First-principles data

Crystal	Space group	Case	Method	Result
Ag1 Au1 Ga2 S8	P-1	-	r²SCAN	volume 20 Å³/atom
Al2 B1 In2 P5	Cm	-2.4% biaxial strain in the (010) plane	GFN1-xTB (tight binding)	energy relative to the unstrained cell 10.31 meV/atom; mean in-plane stress, positive in tension -3.257 GPa
Ru5RhPt2	P3m1	+2.25% uniaxial strain along [11-20]	PET-OMAD-S (machine-learned potential)	energy relative to the unstrained cell 8.366 meV/atom; uniaxial stress, positive in tension 8.298 GPa
Co1 Pd5	R32	-	GGA-PBEsol	volume 14 Å³/atom
Mg3RuPd2InPb2	Amm2	-	HSE	calculated band gap 0.0 eV
I4 K2 Mg1	Cmmm	-	r²SCAN	mean electron effective mass 0.40 m_e
Ta3MoO8	I4/mmm	-	r²SCAN	volume 10 Å³/atom
Ba2 Ga1 In3 Ir4	P-4m2	-	GGA-PBEsol	volume 22 Å³/atom